Calculated properties

Crystal & Symmetry & Method & Result \\
\hline
triclinic C$_8$H$_6$O$_6$Pb & P-1, #2 & r2SCAN+rVV10 & dE_g/dP -55.5 meV/GPa; calculated band-gap deformation potential dE_g/d ln V 1.46 eV; calculated volume deformation potential of the minimum direct band gap 0.14 eV; bulk modulus −V(∂P/∂V) 26.4 GPa \\
tetragonal Ba$_6$Bi$_4$O & P4/mnc, #128 & r2SCAN+rVV10 & dE_g/dP -23.9 meV/GPa; calculated band-gap deformation potential dE_g/d ln V 0.68 eV; calculated volume deformation potential of the minimum direct band gap 0.66 eV; log-log slope of magnetic moment versus volume 0.58; bulk modulus −V(∂P/∂V) 28.6 GPa \\